formula, symmetry, case, functional, calculated Eg [eV]
Ta3Nb4, "I4/mmm, tetragonal", -1.5% (110) biaxial strain, DFT-HSE06, 0.00
In4AlAs5, "I-4, tetragonal", -, AK13, 1.10
LaScNi2Sn2, "P-3m1, trigonal", -, SCAN, 0.00
Zn2Si2PAs3, "C2, monoclinic", "+3% (001) biaxial strain, out-of-plane dimension fixed", evGW0@r²SCAN, 1.74